Computed values

## OH-covered monoclinic HfO2(-111) (2.3 terminal OH nm⁻², 2.3 bridging OH nm⁻²), band of the bend of CH bonded to two C (the 7th highest in wavenumber of 9 such; one mode per cell) at the reacting site after the step OH* + aniline → NHPh* + H2O, 1.3 nm² cell
r²SCAN+rVV10 results
remark: such values missed their lab check in r2SCAN+rVV10; the product may have lower forms
harmonic wavenumber: 920 cm-1

## β-Ga2O3 (C2/m), Si on Ga's site next to a vacancy of Ga, charge -2, on the Ga site with 4 O at 1.84 to 1.87 Å, atom: O with 1 Si at 1.75 Å and 2 Ga at 1.95 Å, 1.7 Å from the defect
HSE06 ΔSCF on r²SCAN geometries results
remark: such values missed their lab check
core-level O 1s binding-energy shift (relative to the same site in the perfect crystal): -0.88 eV
core-level O 1s binding-energy shift (relative to the mean over O's sites in the perfect crystal): -1.12 eV

## AlH(CH3)2I* + TiI3* ⟶ Ti(CH3)I3* + AlH(CH3)I* step at the Al-terminated γ-TiAl (110) slab
RPBE//rev-vdW-DF2 results
remark: this method puts whole depositions too far uphill; an adsorbate has partly split
reaction energy (each species adsorbed separately): -0.42 eV

## I⁺ formation from InI⁺ by In loss in the gas phase
ωB97M-V//ωB97X-D3(BJ) results
remark: not checked against measurements; the ion may have a lower form
dissociation energy at 0 K: 4.68 eV

## Ru self-diffusion along the coincidence interface of Ru(0001) with N-terminated wurtzite AlN(000-1), matched at 4:3 surface cells, rotated by 30°, AlN strained by 0.5% and 0.5%
PBEsol results
remark: the same calculation in r2SCAN missed its lab check; an idealized interface
formation energy of the Ru vacancy: 1.17 eV
formation energy of the Ru self-interstitial: 5.60 eV

## a-InGaZnO4 (cooling rate 3 K/ps), O atom (neighbours Ga at 1.90 Å (which has 3 O), Zn at 1.97 Å (4 O), In at 2.19 Å (5 O), In at 2.32 Å (5 O); 2.32 Å from the defect) at an O vacancy (charge +1; the missing O was bonded to 1 In, 1 Ga and 2 Zn; nearest metals Ga at 1.6 Å, In at 2.1 Å, Zn at 2.5 Å, Zn at 2.5 Å and Zn at 3.7 Å)
HSE06 on r²SCAN geometries results
remark: not checked against measurements; a learned potential made the glass; this form is never the stable one in HSE06
isotropic ¹⁷O hyperfine coupling: -71.2 MHz
principal ¹⁷O hyperfine value (smallest in size): -60.4 MHz
principal ¹⁷O hyperfine value (middle in size): -60.8 MHz
principal ¹⁷O hyperfine value (largest in size): -92.4 MHz

## hexagonal ruthenium metal (P6_3/mmc), interstitial H (H_{i}) diffusion, no tunneling, in the fastest direction, along [001]
r²SCAN+rVV10 + harmonic transition-state theory on rescaled r²SCAN geometries and vibrations results
remark: the same calculation in r2SCAN missed its lab check on activation energies
log10 of the diffusivity in m²/s (100 °C): -14.2
log10 of the diffusivity in m²/s (400 °C): -10.6
log10 of the diffusivity in m²/s (800 °C): -9.0
activation energy of diffusion (Arrhenius slope at 400 °C): 0.58 eV
log10 of the diffusion prefactor D0 in m²/s (400 °C): -6.2

## Si-for-B substitution in a suspended h-BN monolayer
dielectric-dependent range-separated hybrid r²SCAN results
most stable charge with Fermi level in mid gap: 0.00 e
highest stable charge: 1 e
lowest stable charge: -1 e

## initially bare Cu(110), after adsorbing 5.6 Br per nm², removal of one surface atom as CuBr2(g), 0.72 nm² cell
rev-vdW-DF2//r²SCAN+rVV10 results
remark: not checked against measurements; an upper bound
removal energy (at the easiest site found, with any ligands taken from the surface): 4.47 eV

## amorphous gallium zinc oxide with an atomic Ga:Zn ratio of 2:1, Zn atom (neighbours O at 1.88, 1.90, 2.03 and 2.07 Å; nearest metal Zn at 2.86 Å; 2.54 Å from the defect) at an O vacancy (charge +1; the missing O was bonded to 2 Ga and 2 Zn; nearest metals Ga at 1.8 Å, Zn at 2.1 Å, Ga at 2.4 Å, Zn at 2.5 Å and Ga at 3.4 Å)
r2SCAN results
remark: a learned potential made the glass; this form is never the stable one in HSE06
net s spin on the atom (in its PAW sphere): -0.002 electrons
net p spin on the atom (in its PAW sphere): -0.001 electrons
net d spin on the atom (in its PAW sphere): 0.005 electrons

## initially clean TiN(100) with 1.4 O atoms added per nm², recoil ejection of O from the surface, kick along the outward normal to the O atom, which has 1 O-Ti bond to the surface and is outermost, 0.71 nm² cell at 0 K
r²SCAN molecular dynamics results
remark: not checked against measurements; from the kinematics of one elastic head-on hit from behind, so not a sputtering threshold
minimum He ion energy to give the threshold recoil: 12.7 eV
minimum Ne ion energy to give the threshold recoil: 8.24 eV
minimum Ar ion energy to give the threshold recoil: 9.95 eV
minimum Kr ion energy to give the threshold recoil: 15.1 eV
minimum Xe ion energy to give the threshold recoil: 21.0 eV
minimum electron energy to give the threshold recoil: 56.2 keV

## alpha-Al2O3 (R-3c), Bi on Al's site, neutral, 1e20 defects/cm³, averaged over directions
r²SCAN + T-matrix and Boltzmann transport results
remark: this method missed its lab check; may not be converged in the phonon mesh
lattice thermal conductivity at 200 K: 35.3 W/(m K)
lattice thermal conductivity at 400 K: 19.1 W/(m K)
lattice thermal conductivity at 600 K: 13.6 W/(m K)

## near-interface oxygen vacancy in a-HfO2/a-In3GaZn2O8, 0.1 Å into the amorphous HfO2 from interface 2, at a site bonded to 2 Hf + 1 Zn
HISS results
remark: one site in one model; one charge is only metastable; a nearby site is lower; a lower state of another sort isn't counted; a lower structure may be missing; the same calculation in HSE06 missed its lab check
transition level above valence band of amorphous In3GaZn2O8 (+2/0): 4.51 eV

## c-silicon, point defect Cu_{Si}, charge -1, no free-carrier scattering, 1e20 defects/cm³
r²SCAN + T-matrix and Boltzmann transport results
remark: this method missed its lab check on dopants that give free carriers; rough, as its electronic state depends on the k-points; sensitive to a small gap between the defect's levels
lattice thermal conductivity at 300 K (free paths limited by boundaries to 20 nm): 11.8 W/(m K)
lattice thermal conductivity at 300 K (free paths limited by boundaries to 100 nm): 20.2 W/(m K)
lattice thermal conductivity at 300 K (free paths limited by boundaries to 1000 nm): 28.1 W/(m K)

## gas-phase reaction Si2H6 + H2O → SiH2(SiH3)(OH) + H2
ωB97M(2)//PBE0-D3(BJ) results
reaction enthalpy at 298 K: -62.3 kJ/mol

## the gas-phase ion-pair formation e⁻ + IrF2(OH) → IrF2⁺ + OH⁻ + e⁻
B2GP-PLYP-D3(BJ)//ωB97X-D3(BJ) results
remark: not checked against measurements
thermochemical threshold energy at 0 K: 11.43 eV